Q: What does PBE give for the neutral Te vacancy in a sheet of SiTe2 (36-atom cell)?
A: The work function φ is 4.81 eV.

Q: What does PBE give for Fe3Co3NiPd2 [No. 157] (remark: doubtful: it includes the strain energy of another functional's geometry)?
A: The ΔEf is 0.09 eV/atom.

Task: estimate the PBE result for the Ni3GeSi2(0 0 1) surface [No. 59] (9.5 Å film).
Answer: work function φ 4.07 eV

Q: What does PET-OMat-S (machine-learned potential) give for CoNiAl2 [No. 10]?
A: The Hill shear modulus is 58.05 GPa and the Young's modulus (Voigt–Reuss–Hill average) is 152.8 GPa.